Q: What does r2SCAN+U give for monoclinic MnO11P4 (#14)?
A: The mean Bader charge on manganese atoms is 1.69 e, the mean Bader charge on phosphorus atoms is 3.87 e and the mean Bader charge on oxygen atoms is -1.56 e.

Task: estimate the r2SCAN result for triclinic AlGeNi3 (#2).
Answer: absolute value of the nuclear quadrupole coupling constant of germanium 20.1 MHz and highest Ge NQR frequency 3.09 MHz

Q: What does r2SCAN give for tetragonal As2CsIr2 (#139)?
A: The reflectance at 450 nm is 39 %, the reflectance at 550 nm is 38 %, the reflectance at 633 nm is 32 % and the reflectance at 650 nm is 32 %.

Q: What does r2SCAN give for hexagonal AuCa3In3Sn2 (#189)?
A: The DOS(EF) is 0.19 per eV per atom.

Task: estimate the r2SCAN result for Ba4AgSb3O12 (Im-3m).
Answer: ratio of bulk modulus to shear modulus 2.00, longitudinal sound velocity 5.58 km s⁻¹, sound velocity vT (shear mode) 3.06 km s⁻¹, mean sound speed 3.41 km s⁻¹, Debye characteristic temperature 415 K and κ_min 1.1 W m⁻¹ K⁻¹

Task: estimate the r2SCAN result for orthorhombic CuGa4PtY2 (#38).
Answer: shear modulus 64.0 GPa, Young's modulus 160 GPa, Poisson's ratio σ 0.25, mass density 8.29 g/cc, B 106 GPa and universal anisotropic index 0.39

Q: What does r2SCAN give for trigonal GdO6Rb3Sb2 (#164)?
A: The average atomic basin volume of rubidium from Bader analysis is 25.3 Å^3, the average atomic basin volume of gadolinium from Bader analysis is 14.6 Å^3, the average atomic basin volume of antimony from Bader analysis is 27.6 Å^3 and the average atomic basin volume of oxygen from Bader analysis is 16.7 Å^3.

Task: estimate the r2SCAN+rVV10 result for orthorhombic C10H10Br2CdN2S2 (#43).
Answer: electron occupation of the 2p subshell per carbon atom 2.7, mean energy of the filled carbon 2p states measured from the valence band edge -5.40 eV, electron occupation of the 3p subshell per sulfur atom 4.5, mean energy of the filled sulfur 3p states measured from the valence band edge -1.78 eV, electron occupation of the 4p subshell per bromine atom 5.7 and mean energy of the filled bromine 4p states measured from the valence band edge -1.36 eV

Q: What does r2SCAN give for K2B6H6 (Fm-3m)?
A: The average atomic basin volume of potassium from Bader analysis is 21.2 Å^3, the average atomic basin volume of boron from Bader analysis is 8.6 Å^3 and the average atomic basin volume of hydrogen from Bader analysis is 12.6 Å^3.

Q: What does r2SCAN+rVV10 give for Zr4AsTe5 (C2/m)?
A: The σ_abs/V for a small spherical nanoparticle in water at λ = 400–700 nm is 18 μm²/μm³ and the σ_abs/V for a small spherical nanoparticle in water at λ = 700–1350 nm is 4.9 μm²/μm³.

Q: What does HSE06 give for tetragonal Cs2EuH4 (#139)?
A: The computed smallest direct band-gap energy Eg,dir is 2.06 eV.

Task: estimate the HSE06 result for C6H18Cl2CoN18O4 (P1).
Answer: computed smallest direct band-gap energy Eg,dir 4.15 eV